DFT results

At the DFT-PBEsol level, MgO$_{2}$Sn(010) in P2$_{1}$/m, No. 11 (3.5 Å film) shows an E$_{vac}$ − E$_{CBM}$ of 3.02 eV.

According to DFT (LDA), the (010) surface of SnGeO4 in Cmmm (13.1 Å film) has an E$_{vac}$ − E$_{CBM}$ of 6.81 eV.

At the hybrid DFT (HSE06) level, the (11-20) surface of SrMg2N2 in P-3m1 (5.5 Å film) shows an E$_{vac}$ − E$_{CBM}$ of 2.88 eV.

At the DFT-PBE level, a slab cut parallel to the (110) plane of silver gallium sulfide (about 8 Å thick (on the ordered crystal's own axes)) shows an E$_{vac}$ − E$_{CBM}$ of 4.32 eV.

According to DFT (LDA), a slab cut parallel to the (11-20) plane of cadmium sulfide (about 8 Å thick, with Se for the outermost S) has an E$_{vac}$ − E$_{CBM}$ of 4.56 eV.

According to PBE+D4, Ga$_{2}$NP(100) in Pmn2$_{1}$, No. 31 (3.5 Å film) has an E$_{vac}$ − E$_{CBM}$ of 2.99 eV.

According to DFT (r2SCAN), hexagonal-diamond germanium(11-20) (8.0 Å film, hydrogen-capped) has an E$_{vac}$ − E$_{CBM}$ of 3.11 eV.

When CuInS2 (chalcopyrite, I-42d) is measured, the electron affinity is 4.04 eV. According to DFT (r2SCAN), the (110) surface of chalcopyrite CuInS2 in I-42d (7.8 Å film) has an E$_{vac}$ − E$_{CBM}$ of 4.23 eV.

Measurements on PbS (Fm-3m) find an electron affinity of 4.6 eV (300 K). According to SCAN, the (110) surface of galena (PbS) in Fm-3m (4.2 Å film) has an E$_{vac}$ − E$_{CBM}$ of 3.06 eV.

At the DFT-PBEsol level, AlAsGaSb(11-20) in P3m1, No. 156 (6.3 Å film) shows an E$_{vac}$ − E$_{CBM}$ of 4.61 eV.

At the HSE03 level, lithium arsenide(110) in Fm-3m, No. 225 (10.8 Å film) shows an E$_{vac}$ − E$_{CBM}$ of 2.86 eV.

At the PBE+D3(BJ) level, a sheet of Sb6SSe2Te6 in Cm (1 layer) (remark: doubtful) shows an E$_{vac}$ − E$_{CBM}$ of 4.02 eV.

At the hybrid DFT (HSE06) level, a neutral Te vacancy (6-fold site) in a sheet of Sb2Te3 (35-atom cell) (remark: doubtful: the step to a band edge, which was taken from another method's bands, may not hold here) shows an E$_{vac}$ − E$_{CBM}$ of 4.34 eV.

According to DFT-PBEsol, AlIn$_{2}$P$_{3}$(11-20) in P3m1, No. 156 (8.1 Å film) has an E$_{vac}$ − E$_{CBM}$ of 4.10 eV.

According to DFT-PBEsol, thortveitite-type zinc pyrovanadate(110) (10.1 Å film) has an E$_{vac}$ − E$_{CBM}$ of 5.26 eV.

Experimentally, Al2O3 (amorphous) has an electron affinity of 3 eV. According to DFT-PBEsol, alumina(11-20) in R3m, No. 160 (4.5 Å film) has an E$_{vac}$ − E$_{CBM}$ of 3.55 eV.